HSE06 gives Ru_Zn in wurtzite ZnO (charge +1, spin 5/2, about C3v symmetry, nucleus: Ru with 4 O at 2.04 to 2.05 Å, part of the defect and with the most spin) (remark: not checked against measurements) a ¹⁰¹Ru NQCC (eQV_zz/h) of 13.8 MHz and an asymmetry parameter of the electric-field-gradient (EFG) tensor of 0.00. DD-PBE0 on HSE06 geometries gives Ru on In's site in bixbyite In2O3 in Ia-3 (charge +2, spin 3/2, on the In site with 6 O at a mean 2.18 Å, about S6 symmetry, nucleus: Ru with 6 O at 1.96 to 1.97 Å, part of the defect and with the most spin) (remark: not checked against measurements) a ¹⁰¹Ru NQCC (eQV_zz/h) of 52.2 MHz. PBEsol on HSE06 geometries gives Ru_Hf in m-HfO2 (charge +2, spin 1, about C1 symmetry, nucleus: Ru with 7 O at 1.85 to 2.13 Å, part of the defect and with the most spin) (remark: not checked against measurements) a ¹⁰¹Ru NQCC (eQV_zz/h) of 106 MHz.